Computed values

Crystal	Symmetry	System	Method	Result
vanadium boride V5B6	I4_1/amd	-	r2SCAN	shear modulus 254 GPa; modulus of elasticity in tension 591 GPa
YAcSe3	Cmcm	(001) surface	r2SCAN+rVV10	surface energy σ 0.86 J/m²